Q: What does ωB97X-D3(BJ) give for gaseous RhH(acac)(PH2)(CO) (acac: acetylacetonate)?
A: The total dipole moment is 2.45 D.

Q: What does ωB97X-D3(BJ) give for gaseous Ti(GeH2F)F3?
A: The total dipole moment is 3.16 D.

Task: estimate the rev-vdW-DF2 result for gaseous Fe(phen)2(CNS)2 (from the crystal with space group Pbcn, 4 formula units per primitive cell).
Answer: permanent dipole moment 12.27 D and average iron–nitrogen bond length 2.127 angstrom